DFT results

Compound, Space group, Case, Theory, Remark, Result
Ca3LaZn8, P3, -, DFT-r2SCAN, -, "near-Fermi-level density of states (DOS, window half-width ≈ 0.4 eV) 0.458 states/eV per atom"
Ni7Cu5, Pmm2, "aluminum replacing nickel (Al_{Ni}) (site 3 of 5), site fraction 1/21", DFT-r2SCAN, -, "near-Fermi-level density of states (DOS, window half-width ≈ 0.4 eV) 0.855 states/eV per atom; spin polarization near the Fermi level -56.73 %; largest on-site spin moment 0.697 μB"
TiRh2Si, I4/mmm, "neutral Ti-on-Si antisite, 32-atom cell", DFT-r2SCAN, -, "near-Fermi-level density of states (DOS, window half-width ≈ 0.4 eV) 0.427 states/eV per atom"
RhCu2In, I-4m2, "neutral vacancy on the copper sublattice (V_{Cu}) (site 2 of 2), cell size N_atoms = 32", DFT-PBEsol, -, "near-Fermi-level density of states (DOS, window half-width ≈ 0.4 eV) 0.397 states/eV per atom"
Sc2CoNiGa10, P4/mmm, "neutral vacancy on the gallium sublattice (V_{Ga}) (next to 7 Ga, 2 Ni and 2 Sc), cell size N_atoms = 28", TM, -, "near-Fermi-level density of states (DOS, window half-width ≈ 0.4 eV) 0.336 states/eV per atom"
Al5BN3As3, P3m1, "neutral boron on the aluminum site (B_{Al}) (site 1 of 5), cell size N_atoms = 48", DFT-PBEsol, -, "near-Fermi-level density of states (DOS, window half-width ≈ 0.4 eV) 0.124 states/eV per atom"
Ti4CrAlN2, P-6m2, "neutral chromium on the aluminum site (Cr_{Al}), cell size N_atoms = 32", DFT (LDA), "doubtful: the run may have ended in a false, metastable or unconverged electronic or spin state", "near-Fermi-level density of states (DOS, window half-width ≈ 0.4 eV) 0.984 states/eV per atom; total spin magnetic moment of the cell 0.000 μB; largest on-site spin moment 0.000 μB"
Ti5In2Sb, I4/mmm, "neutral antimony on the titanium site (Sb_{Ti}) (next to 4 Sb and 8 Ti), cell size N_atoms = 32", GAM, -, "near-Fermi-level density of states (DOS, window half-width ≈ 0.4 eV) 0.880 states/eV per atom"